TiNb2RuN4 (P-3m1) | DFT (PBEsol) | density of states within about 0.2 eV of the Fermi energy: 0.593 states/eV per atom | Hill-averaged shear modulus G_H: 170.1 GPa | Young's modulus (Voigt–Reuss–Hill average): 433.6 GPa | second-order elastic constant C11: 501.3 GPa | second-order elastic constant C12: 216.1 GPa | second-order elastic constant C13: 188.9 GPa
Ga3NPAs (P3m1), at 10 GPa | vdW-DF-cx | density of states within about 0.2 eV of the Fermi energy: 0.080 states/eV per atom
trigonal Pd₂IrMg₆ (P3̄m1) | WC | density of states within about 0.2 eV of the Fermi energy: 0.367 states/eV per atom
TiTaGe (Pmmn) | BEEF-vdW | density of states within about 0.2 eV of the Fermi energy: 0.672 states/eV per atom
BaAuAgSnGe (C2) | MS-PBEl | density of states within about 0.2 eV of the Fermi energy: 0.354 states/eV per atom
tetragonal AuFr₂Cl₅ (P4/mmm), lattice fixed to that of Fr₂CuCl₅ | v2-sregTM | density of states within about 0.2 eV of the Fermi energy: 0.460 states/eV per atom
orthorhombic Cu₅Au₃ (Cmmm), at a pressure of 12 GPa | DFT (PBEsol) | density of states within about 0.2 eV of the Fermi energy: 0.272 states/eV per atom
rhombohedral Mo₂Zr₃ (R3̄m) | DFT (PBEsol) | density of states within about 0.2 eV of the Fermi energy: 1.026 states/eV per atom | Hill-averaged shear modulus G_H: 50.13 GPa | Young's modulus (Voigt–Reuss–Hill average): 134.1 GPa | second-order elastic constant C11: 204.3 GPa | second-order elastic constant C12: 118.5 GPa | second-order elastic constant C13: 89.88 GPa